We ran DFT-PBEsol on CoFe3 (P4/mmm, No. 123) and found that its electron phonon coupling lambda (carriers by spin, minority) is 0.29 and its transport electron phonon coupling (carriers by spin, minority) is 0.29. We ran HSE06 + spin-orbit coupling on conduction-band electrons in Al2Ag2Se3S (C2, No. 5) and found that its Seebeck coefficient at 900 K (doping 1e+18 per cm³) is -424 μV/K, its Seebeck coefficient at 900 K (doping 1e+19 per cm³) is -233 μV/K and its Seebeck coefficient at 900 K (doping 1e+20 per cm³) is -84 μV/K. When antimony sulfobromide (Pnma, No. 62) is calculated with DFT-HSE06, the electronic permittivity is 7.25, the refractive index is 2.69, the birefringence is 0.707, the reflectance below the gap is 0.210 and the electronic polarisability is 13.0 Å³ per formula unit. We ran HSE06 + spin-orbit coupling on hole transport in In4CdSb4Se (R3m, No. 160) and found that its Seebeck coefficient at 300 K (doping 1e+18 per cm³) is 255 μV/K, its Seebeck coefficient at 300 K (doping 1e+19 per cm³) is 106 μV/K and its Seebeck coefficient at 300 K (doping 1e+20 per cm³) is 35 μV/K.